DFT results

compound & symmetry & theory & volume [Å³ per atom] \\
\hline
TaNbCo6 & Fm-3m & DFT-r2SCAN & 11.7 \\